nitrided SiO2 on Si(110), O atom (bonded to 2 Si at 1.63 to 1.64 Å with an angle of 144°; 3.4 Å from the defect's centre; 0.5 Å into the amorphous SiO2 from the interface) at a Si dangling bond (backed by three Si, a centre of the Pb family) (charge +1; 1.3 Å into the Si from the interface) in a stack
functional: HSE
remark: one small model of the interface
q_IAO(O) in the ground state: -0.88 e